HSE06 hybrid DFT predicts that wurtzite Al0.67Sc0.33N with Ca on 2.08% of the cation sites and Si on 2.08% of the cation sites (stress-free, one quasi-random Al30Sc16SiCaN48 cell) has an open-circuit LA velocity along c, vL^D of 8.80 km/s.
r2SCAN meta-GGA gives w-Al0.67Sc0.33N with 6.25% Hf and 2.08% compensating vacancies on the cation sublattice (fully relaxed, single Al28Sc16Hf3N48 SQS) an open-circuit LA velocity along c, vL^D of 7.90 km/s.
r2SCAN meta-GGA gives wz-GaN with a cation-site La concentration of 33.3% (fully relaxed, single Ga32La16N48 SQS) (remark: not checked against measurements) an open-circuit LA velocity along c, vL^D of 5.86 km/s.
HSE06 hybrid DFT gives wurtzite GaN with Sb on 4.17% of the cation sites (stress-free, one quasi-random Ga46Sb2N48 cell) (remark: not checked against measurements) an open-circuit LA velocity along c, vL^D of 7.77 km/s.
DFT-LDA predicts that wurtzite AlN with Nd on 8.33% of the cation sites (stress-free, one quasi-random Al44Nd4N48 cell) has an open-circuit LA velocity along c, vL^D of 9.56 km/s.
DFT (PBEsol) predicts that wurtzite GaN co-doped with Zn (8.33% of cation sites) and Nb (4.17% of cation sites) (fully relaxed, single Ga42Zn4Nb2N48 SQS) (remark: not checked against measurements) has an open-circuit LA velocity along c, vL^D of 7.64 km/s.
r2SCAN meta-GGA gives wurtzite AlN co-doped with Be (4.17% of cation sites) and Si (4.17% of cation sites) (fully relaxed, single Al44Be2Si2N48 SQS) an open-circuit LA velocity along c, vL^D of 11.21 km/s.
DFT-LDA gives wz-GaN with a cation-site In concentration of 16.7% ((0001) film, εxx = εyy = 0%, single SQS cell (Ga40In8N48)) (remark: not checked against measurements) an open-circuit LA velocity along c, vL^D of 7.61 km/s.
r2SCAN meta-GGA gives wurtzite Al0.67Sc0.33N co-doped with Ca (2.08% of cation sites) and Ti (2.08% of cation sites) (fully relaxed, single Al30Sc16TiCaN48 SQS) an open-circuit LA velocity along c, vL^D of 8.66 km/s.
r2SCAN meta-GGA gives wurtzite GaN co-doped with Mg (8.33% of cation sites) and Hf (8.33% of cation sites) ((0001) film, εxx = εyy = -2%, single SQS cell (Ga40Mg4Hf4N48)) (remark: not checked against measurements) an open-circuit LA velocity along c, vL^D of 7.55 km/s.
DFT-LDA gives wz-AlN with a cation-site In concentration of 8.33% ((0001) film, εxx = εyy = +3%, single SQS cell (Al44In4N48)) (remark: not checked against measurements) an open-circuit LA velocity along c, vL^D of 9.46 km/s.
r2SCAN meta-GGA predicts that wurtzite AlN with Zn on 8.33% of the cation sites and Zr on 8.33% of the cation sites ((0001) film at -3% biaxial strain, one quasi-random Al40Zn4Zr4N48 cell) (remark: not checked against measurements) has an open-circuit LA velocity along c, vL^D of 10.26 km/s.
DFT (PBEsol) gives wurtzite AlN co-doped with Ca (16.7% of cation sites) and Ti (16.7% of cation sites) ((0001) film, εxx = εyy = +3%, single SQS cell (Al32Ca8Ti8N48)) (remark: not checked against measurements) an open-circuit LA velocity along c, vL^D of 8.02 km/s.
r²SCAN+rVV10 gives wurtzite AlN alloyed with Y at 16.7% of cation sites, where Y-containing and Y-free basal cation planes alternate (Al40Y8N48 supercell, zero stress) an open-circuit LA velocity along c, vL^D of 9.42 km/s.
HSE06 hybrid DFT predicts that wz-Ga0.75Sc0.25N with a cation-site Al concentration of 25% (fully relaxed, single Ga24Sc12Al12N48 SQS) (remark: not checked against measurements) has an open-circuit LA velocity along c, vL^D of 7.89 km/s.
HSE06 hybrid DFT gives wurtzite AlN with Zn on 8.33% of the cation sites and O on 8.33% of the anion sites (stress-free, one quasi-random Al44Zn4N44O4 cell) an open-circuit LA velocity along c, vL^D of 10.57 km/s.
HSE06 hybrid DFT gives wz-Al0.83Sc0.17N with a cation-site Y concentration of 8.33% (fully relaxed, single Al36Sc8Y4N48 SQS) an open-circuit LA velocity along c, vL^D of 9.05 km/s.
r2SCAN meta-GGA predicts that wz-ZnO with a cation-site Mg concentration of 25% (fully relaxed, single Zn36Mg12O48 SQS) (remark: not checked against measurements) has an open-circuit LA velocity along c, vL^D of 6.74 km/s.
r²SCAN+rVV10 predicts that wz-GaN with a cation-site Sc concentration of 41.7% ((0001) film, εxx = εyy = 0%, single SQS cell (Ga28Sc20N48)) (remark: not checked against measurements) has an open-circuit LA velocity along c, vL^D of 6.90 km/s.
r²SCAN+rVV10 gives wurtzite GaN co-doped with Mg (25% of cation sites) and Sn (25% of cation sites) (fully relaxed, single Ga24Mg12Sn12N48 SQS) (remark: not checked against measurements) an open-circuit LA velocity along c, vL^D of 7.30 km/s.
r²SCAN+rVV10 predicts that wurtzite AlN with Zr on 6.25% of the cation sites and compensating vacancies on 2.08% of the cation sites ((0001) film at -1% biaxial strain, one quasi-random Al44Zr3N48 cell) (remark: not checked against measurements) has an open-circuit LA velocity along c, vL^D of 10.39 km/s.
r2SCAN meta-GGA gives wz-GaN with a cation-site La concentration of 8.33% ((0001) film, εxx = εyy = +2%, single SQS cell (Ga44La4N48)) (remark: not checked against measurements) an open-circuit LA velocity along c, vL^D of 7.29 km/s.
DFT (PBEsol) gives wurtzite AlN co-doped with Mg (8.33% of cation sites) and Hf (8.33% of cation sites) ((0001) film, εxx = εyy = -1%, single SQS cell (Al40Mg4Hf4N48)) (remark: not checked against measurements) an open-circuit LA velocity along c, vL^D of 9.07 km/s.
r²SCAN+rVV10 gives wurtzite AlN co-doped with Ca (8.33% of cation sites) and Si (8.33% of cation sites) ((0001) film, εxx = εyy = 0%, single SQS cell (Al40Ca4Si4N48)) (remark: not checked against measurements) an open-circuit LA velocity along c, vL^D of 10.50 km/s.